DFT results

zinc-blende TaC was studied in LDA, where its density of states within about 0.2 eV of the Fermi energy equals 0.365 states/eV per atom and its Fermi-surface average of vF equals 6.889 10⁵ m/s.
Within SCAN, monoclinic InGa₂Al₃P₆ [Cm, no. 8] is found to have a volume of 21 Å^3/atom.
tetragonal Sr₂TiSnO₆ [I4/m, no. 87] was studied in PBEsol, where its a-axis length equals 5.585 angstrom, its c-axis length equals 8.030 angstrom, its mass per unit volume equals 5.806 g cm⁻³, its nearest-neighbor distance averaged over all atoms equals 2.092 angstrom and its shortest nearest-neighbor distance equals 1.953 angstrom.
A neutral Zn-site vacancy (site 2 of 2) in hexagonal CdZn₂Se₃ [P6₃mc, no. 186] (48-atom host supercell, chemical potentials taken from the elemental phases) was studied in PET-OMAD-S+D3(BJ) (machine-learned potential), where its defect formation energy equals 2.9 eV.
Within r2SCAN+rVV10, a sheet of InGa3Se4 [Cm] (2 layers) (remark: doubtful) is found to have an ionization energy of 5.7 eV.
Vanadium substituting for W in a sheet of WSe₂ (sublattice concentration 1/12) was studied in PET-OMAD-S (machine-learned potential), where its substitution energy equals -0.7 eV.
Within PBEsol, a neutral Al-on-Li antisite in beta-LiAlH₄ (60 atoms per supercell) is found to have an average outward relaxation of the first-neighbor shell around the defect of 0.030 angstrom and a maximum host-atom displacement of 0.178 angstrom.
Within PBE, a neutral O-site vacancy (next to 2 Mg and 2 Ti) in karrooite (MgTi₂O₅) (48-atom host supercell, chemical potentials taken from the elemental phases) is found to have a defect formation energy of 5.6 eV.